Computed values

| compound | space group | functional | remark | energy relative to the composition-weighted average of Li₂O and Ag₂O in their P42/mnm forms [meV/atom] |
|---|---|---|---|---|
| orthorhombic LiAg₃O₂ | Amm2, orthorhombic | PBEsol | doubtful: the cell and its end members may not have kept one structure | -37.06 |